Calculated properties

formula & space group & case & method & remark & result \\
\hline
reaction TiCpCl3(g) + 7/2 SiHCl3(g) + 6 H2(g) → TiSi2(s) + 3/2 SiCl2(g) + 5/2 C2H4(g) + 21/2 HCl(g) & - & - & CCSD(T) with measured sublimation enthalpies and rev-vdW-DF2's formation energy of the solid & - & reaction enthalpy at 298 K 10.60 eV \\
(100)-oriented Si slab with a 2×1 reconstruction and every dimer atom singly terminated by Br & - & one impact of a neutral 25 eV F atom, θi = 0°, b = 0.93 Å from Br at +2.1 Å and 0.70 Å from Si at 0 Å relative to the top, T_slab = 0 K, at max force on the projectile & r2SCAN+rVV10 on r2SCAN geometries & not checked against measurements; one trajectory, not a mean & potential energy (relative to the slab at rest and the projectile far away) 12.93 eV \\
Ge dangling bond back-bonded to two Ge and one O near the GeO2/Ge(001) interface & - & 0.9 Å into the Ge from interface 1, total charge -1, reaction: Ge-H → bare Ge + H in a nearby bond & HSE06 + transition-state theory with a kT/h prefactor & one path at one site in one model; more than one step, with one saddle converged; a carrier stays in the bands, so the reacting atoms have another charge; not checked against measurements & log10 of the zero-point-corrected forward rate per second (at 125 °C) -11.5; log10 of the zero-point-corrected forward rate per second (at 400 °C) -1.3; log10 of the zero-point-corrected reverse rate per second (at 125 °C) 5.1; log10 of the zero-point-corrected reverse rate per second (at 400 °C) 8.5 \\
elemental ruthenium & P6_3/mmc & Mo-F pair (Mo on Ru's site and F off-centre on a vacant Ru site), separated by 3.20 Å, their lattice sites by 2.65 Å, no host atom adjacent to both, 3 Ru around F, 96-site supercell & RPBE on rescaled r2SCAN geometries & the same calculation in r2SCAN missed its lab check on indium's pairs in Cu and Ag; may include binding to the vacancy beside F; the interaction reaches far, so further shells and periodic images may matter & binding energy (positive if they attract) -0.008 eV \\
amorphous InGaZnO4 slab bearing 6.9 OH per square nanometer of surface & - & band of the umbrella of CH3 bonded to Sn (2 modes per cell) at the reacting site after the step O-SnMe3* + H2O → O-SnMe2(OH)* + CH4 (earlier: SnMe4 binds at O-H and loses Me as CH4), in-plane cell area of 1.2 nm² & rev-vdW-DF2 & such values missed their lab check in r2SCAN+rVV10; one small patch, and a learned potential made the glass; the product may have lower forms & harmonic wavenumber (intensity-weighted mean) 1167 cm-1 \\
fluorinated wurtzite ZnO(10-10) slab, 11.9 F per nm² & - & F atom (in FXe; bonded to Xe) of reacted XeF2 (split into FXe (on O) and F (on Zn)), surface concentration Γ = 0.75 nm⁻² & PBEsol ΔSCF on r2SCAN+rVV10 geometries & not checked against measurements; the surface is metastable, as it has a lower form; other products may be lower; less sure, as electrons probably drifted into a level that the hole pulls down & core-level F 1s binding-energy shift (relative to F bonded to Xe in gaseous XeF2) -1.52 eV \\
Ir(acac)(CO)2* = Ir(CO)2* + acac* on Ir(211) (Al precoverage 4.4 nm⁻²) & - & 1.82 nm² cell, acac: acetylacetonate & harmonic transition-state theory on optB88-vdW//rev-vdW-DF2 & the same calculation in rev-vdW-DF2 missed its lab check on clean surfaces' barriers; an adsorbed state may be short-lived; no saddle, as the path falls straight to the products; may be too fast, as any rise to the separated fragments isn't counted & log10 of the forward rate constant in s⁻¹ (200 °C) 10.7; log10 of the forward rate constant in s⁻¹ (300 °C) 10.8; log10 of the forward rate constant in s⁻¹ (400 °C) 10.9 \\
amorphous phase of In-Ga-Zn-O with 1:3:6 cation stoichiometry & - & Zn atom (bonded to 4 O; 3.42 Å from the defect) at interstitial H (charge -1; as a hydroxyl; nearest metals Zn at 2.5 Å, Ga at 2.5 Å, Zn at 2.5 Å, Ga at 2.7 Å and Zn at 3.0 Å) & HSE06 on r2SCAN geometries & such values missed their lab check; a learned potential made the glass; metals trap two of the electrons, and in HSE06 such forms are almost never as stable as charge +1; includes a lasting rearrangement of the glass & quadrupole coupling C_Q of ⁶⁷Zn 17.1 MHz \\
monoclinic zirconium oxide & P2_1/c & defect pair of Hf incorporated on the Zr sublattice and Cl incorporated on the O sublattice, charge +1, on the O site with 3 Zr at 2.05 to 2.16 Å, atom: Hf with 6 O at 2.03 to 2.32 Å and 1 Cl at 2.42 Å, part of the defect & HSE06 ΔSCF on r2SCAN geometries & such values missed their lab check, which had only other elements; the frozen core may make Hf's shifts 10 to 20% too large & core-level Hf 4f binding-energy shift (relative to Hf on Zr's site at charge 0) 0.27 eV \\
wurtzite AlN & P63mc & Zn on Al's site next to Zn on Al's site, charge +1, spin 3/2, about Cs symmetry, nucleus: Al with 4 N at 1.87 to 1.91 Å, 1.91 Å from the atom with the most spin, mean of 2 alike, the lower in isotropic coupling's size of 2 such & DD-PBE0 on HSE06 geometries & - & quadrupole coupling eQVzz/h of ²⁷Al 4.84 MHz; net spin on the atom (in its Voronoi cell) -0.003 electrons \\
dissociation of adsorbed SiCl4 into adsorbed SiCl3 and Cl on PF3-precovered Co/Si-terminated CoSi(100) (3.4 PF3/nm²) & - & in-plane cell area 1.17 nm² & harmonic transition-state theory on RPBE//rev-vdW-DF2 & any barrier to entering the layer is left out; DFT didn't follow the whole path; may be too fast, as any rise to the separated fragments isn't counted & log10 of the reaction probability per collision from the gas (300 °C, if the layer doesn't block it) -18.7 \\
monoclinic gallia & - & defect pair of C incorporated on the O sublattice and C incorporated on the O sublattice, charge +1, spin 1/2, on the O site with 3 Ga at a mean 1.91 Å and the O site with 3 Ga at a mean 1.91 Å, about Ci symmetry, nucleus: C with 1 C at 1.30 Å and 2 Ga at 1.97 to 2.13 Å, part of the defect and with the most spin, mean of 2 alike & DD-PBE0 on HSE06 geometries & - & isotropic ¹³C hyperfine coupling a -5.13 MHz; axial ¹³C hyperfine coupling b (A∥ = a + 2b) 24.3 MHz; net spin on the atom (in its Voronoi cell) 0.237 electrons \\